{"compound": "cubic Mg4PRh3", "space_group": "Im-3m", "system": "element: Rh", "method": "DFT (r2SCAN)", "average screening-induced shift of the rhodium 3d5/2 level [eV]": 0.28}
{"compound": "RhCd", "space_group": "Pm-3m", "system": "element: Rh", "method": "DFT (r2SCAN)", "average screening-induced shift of the rhodium 3d5/2 level [eV]": 0.15}
{"compound": "hexagonal PRhTh", "space_group": "P6_3/mmc", "system": "element: Rh", "method": "DFT (r2SCAN)", "average screening-induced shift of the rhodium 3d5/2 level [eV]": 0.47}
{"compound": "tetragonal KP2Rh2", "space_group": "I4/mmm", "system": "element: Rh", "method": "DFT (r2SCAN)", "average screening-induced shift of the rhodium 3d5/2 level [eV]": 0.38}